DFT results

orthorhombic Mn₂O₇RbTi₂ (Imm2, no. 44) / r2SCAN+U / abs(C_Q) for Mn 47.3 MHz / position of the highest-frequency peak in the manganese NQR spectrum 14.1 MHz / principal EFG component V_zz at the Ti site 4.12 ×10²¹ V/m² / EFG asymmetry (Ti) 0.79 / abs(C_Q) for Ti 24.6 MHz / position of the highest-frequency peak in the titanium NQR spectrum 4.92 MHz
monoclinic Bi₄Ca (C2/c, no. 15) / r2SCAN+rVV10 / bandgap calculated with spin–orbit coupling (SOC) 0.00 eV
tetragonal CoCrRu₂ (P4/mmm, no. 123), 99Ru Mössbauer spectrum / r²SCAN / δ(Ru) relative to metallic Ru 0.06 mm/s / Ru Mössbauer quadrupole coupling constant e²qQ 0.24 mm/s / principal EFG component V_zz at the Ru site 3.04 ×10²¹ V/m² / EFG asymmetry (Ru) 0.41
tetragonal Cu₂RuSc₂ (I4/mmm, no. 139) / r²SCAN / σ_abs/V for a small spherical nanoparticle in water at λ = 400–700 nm 15 μm²/μm³ / σ_abs/V for a small spherical nanoparticle in water at λ = 700–1350 nm 6.5 μm²/μm³